Calculated properties

orthorhombic ordered Mo0.25W0.75S2 in Imm2, #44, uniaxial strain ε = -1% along [100] by PET-OMat-S+D3(BJ) (machine-learned potential) -> volume per atom 17.5 Å3/atom
BiSbO4 in Cmc21 by MACE-MPA-0+D3(BJ) (machine-learned potential) -> bulk modulus B 116 GPa
rhombohedral Mg3Al2O6 in R3m, #160 by r²SCAN -> electron effective mass 0.37 m_e
cubic NbMn4Co in F-43m, #216 by PET-OMat-S (machine-learned potential) -> lowest optical phonon frequency at Γ (imaginary shown as negative) 111.0 cm⁻¹
tetragonal NpCo2Ge2 in I4/mmm, #139 by HISS (remark: doubtful: the cells may be in different spin or electronic states, so their differences needn't come from the stated change) -> N(E) within ~0.2 eV of EF 0.231 states/eV per atom, spin polarization near the Fermi level 49.76 %, maximum site-projected spin moment 3.232 μ_B
rhombohedral NaYAg2Cl6 in R3, #146, at 6 GPa by evGW0@PBEsol -> calculated electronic band gap 5.16 eV
monoclinic C4H7N3Se2 in P2_1/c, #14 by HSE06+D3 (remark: doubtful: the cells may differ in a second way, such as a distortion that only some of them made, so their differences needn't come from the stated change) -> calculated electronic band gap 1.90 eV
rhombohedral Pb7S6Te in R-3m, #166 by PBEsol -> formation energy from the elements -0.53 eV/atom
orthorhombic KZn2F5 in Immm, #71 by r²SCAN -> formation energy from the elements -2.66 eV/atom
tetragonal Y2NBi in P4/nmm, #129 by rMS-RPBEl (remark: doubtful: it includes the strain energy of another functional's geometry) -> formation energy from the elements -1.28 eV/atom
orthorhombic Fe5Zn2Si in Cmmm, #65 by HSE06 (remark: not the ground state; doubtful: it includes the strain energy of another functional's geometry) -> formation energy from the elements 0.04 eV/atom
rhombohedral CrTeBr in R3m, #160 by rVV10 -> volume per atom 27.0 Å3/atom